{"compound": "Ba₂CaMgPt₄Ga₄", "space_group": "C2/m, #12", "method": "GAM", "remark": "doubtful: it includes the strain energy of another functional's geometry", "mixing enthalpy with respect to P3̄m1 BaCaPt₂Ga₂ and P3̄m1 BaMgPt₂Ga₂ [meV atom⁻¹]": -2.757}